HfSiO4 (space group I41/amd, #141), hydrogen–vacancy defect pair (H_i–V_O), charge 0, spin 1/2, about Cs symmetry, nucleus: Hf with 7 O at 2.12 to 2.25 Å, with the most spin / HSE06 hybrid DFT (remark: hardly checked against measurements for such a metal; this charge is never the stable one; the orbital term is left out, and may be large; the isotropic part lacks core polarization) / smallest-magnitude principal value of the ¹⁷⁷Hf hyperfine tensor 48.9 MHz / ¹⁷⁷Hf HFC principal value A_ii (second largest in magnitude) 63.5 MHz / principal component of A(¹⁷⁷Hf) with the largest absolute value 85.7 MHz
reaction cyclo[CH(SiH)CHCHCHCH]* → cyclo[CH(Si)CHCHCHCH]* + H* on Si-terminated TaSi2(10-12) / harmonic transition-state theory on optB88-vdW//rev-vdW-DF2 (remark: the same calculation in rev-vdW-DF2 missed its lab check on barriers) / decadic logarithm of the forward rate coefficient in s⁻¹ at 200 °C 12.9 / decadic logarithm of the forward rate coefficient in s⁻¹ at 300 °C 12.9 / decadic logarithm of the forward rate coefficient in s⁻¹ at 400 °C 13.0 / log₁₀(k_−1/s⁻¹), reverse step, per site with θ = 1 for each reacting adsorbate, T = 300 °C 11.0